According to r²SCANh, Ag23CdCAs7S32 (P1) has a net magnetization of 0.00 μ_B/atom.

At the r²SCAN+rVV10 level, GdHg11PSe4S7 (Pc) (remark: the magnetic order is undecided) shows a net magnetization of 0.00 μ_B/atom.

According to r²SCAN+rVV10, K5As4 (C2) has a net magnetization of 0.00 μ_B/atom.

At the r2SCAN meta-GGA level, LiSr3NH4 (I4/mcm) shows a net magnetization of 0.00 μ_B/atom.

According to r2SCAN meta-GGA, Al3NbN4 (P63/mmc) has a net magnetization of 0.00 μ_B/atom.

At the r²SCAN+rVV10 level, LiTlCu2Cd2In2S8 (Pmm2) shows a net magnetization of 0.00 μ_B/atom.

According to r²SCAN+rVV10, Rb4Sr2ZrNbO7N (P1) has a net magnetization of 0.00 μ_B/atom.

According to r²SCAN+rVV10, CuAt (F-43m) has a net magnetization of 0.00 μ_B/atom.

At the r²SCAN+rVV10 level, Sn2WO5 (P21/c) shows a net magnetization of 0.00 μ_B/atom.

According to r2SCAN meta-GGA, Ni3BeAlSi5 (P3m1) has a net magnetization of 0.00 μ_B/atom.

According to r²SCAN+rVV10, AgS2 (Pa-3) has a net magnetization of 0.00 μ_B/atom.

According to r2SCAN meta-GGA, CaZrP2 (R-3m) has a net magnetization of 0.00 μ_B/atom.

According to r²SCAN+rVV10, KTlIn2Se4 (P4/mcc) has a net magnetization of 0.00 μ_B/atom.

According to r2SCAN meta-GGA, La23GdO32Cl8 (P4mm) (remark: the magnetic order is undecided) has a net magnetization of 0.11 μ_B/atom.

At the r²SCAN+U level, pyrochlore Lu2Sn2O7 shows a net magnetization of 0.00 μ_B/atom.

According to GGA-PBEsol, TaW2Ge (P4/nmm) has a net magnetization of 0.00 μ_B/atom.

At the r2SCAN meta-GGA level, RbSbS3 (P21) shows a net magnetization of 0.00 μ_B/atom.

According to r2SCAN meta-GGA, Na2NbAsO6 (Ima2) has a net magnetization of 0.00 μ_B/atom.

According to r2SCAN meta-GGA, Pa3Zr2N5 (R-3m) has a net magnetization of 0.00 μ_B/atom.

According to r2SCAN meta-GGA, YGa3 (P63/mmc) has a net magnetization of 0.00 μ_B/atom.

According to r²SCAN+rVV10, NaLiCu4Sn2 (P-3m1) has a net magnetization of 0.00 μ_B/atom.

At the rev-vdW-DF2 level, SnTe (Pnma) shows a net magnetization of 0.00 μ_B/atom.

At the PBE0 level, CaCdW2O8 (C2/m) shows a net magnetization of 0.00 μ_B/atom.

At the r²SCAN+rVV10 level, Ge7Se12Cl4 (P-4) shows a net magnetization of 0.00 μ_B/atom.

At the r²SCAN+rVV10 level, NaGdHg30Se8S24 (Cm) (remark: the magnetic order is undecided) shows a net magnetization of 0.11 μ_B/atom.

At the r2SCAN meta-GGA level, YInAl2O6 (Pmn21) shows a net magnetization of 0.00 μ_B/atom.

According to r²SCAN+rVV10, Y2Te3 (Fddd) has a net magnetization of 0.00 μ_B/atom.

According to r2SCAN meta-GGA, Pd6Si2As (P-62m) has a net magnetization of 0.00 μ_B/atom.

At the GGA-PBEsol level, KFeO2 (P213) shows a net magnetization of 0.00 μ_B/atom.

At the r²SCAN+U level, CrTaO4 (Cmmm) shows a net magnetization of 0.00 μ_B/atom.

At the r2SCAN meta-GGA level, Si35C37 (P-4m2) shows a net magnetization of 0.00 μ_B/atom.

According to r2SCAN meta-GGA, RbAlO2 (I-42d) has a net magnetization of 0.00 μ_B/atom.